Compound, Symmetry, Functional, Result
HfZr₂Se₄, Pnnm, r²SCAN+rVV10, density 7.25 g/cm³; cohesive energy 5.72 eV/atom; states at Fermi level 0.363 per eV per atom
Y₇Ge, Pnma, r2SCAN meta-GGA, formation energy -0.25 eV/atom